Task: estimate the PBEsol result for O_N in the TiN(001)/a-HfO$_{2}$/TiN(001) stack with 5.2 excess O per nm² (interface 1, first electrode layer from the oxide, 1 hafnium and 5 titanium neighbours, N = 8.6×10¹³ cm⁻²) (remark: one site in one model).
Answer: Q$_{Bader}$(O) -1.33 e

Q: What does PBE0-D3(BJ)//ωB97X-D3(BJ) give for the gas-phase ligand exchange Mo(CH2CHCH2)Cp(CO)2 + Si2H6 → MoHCp(CO)2 + CH2CHCH2SiH2SiH3 (remark: not checked against measurements)?
A: The enthalpy change from reactants to products at 298 K is 151.6 kJ mol⁻¹.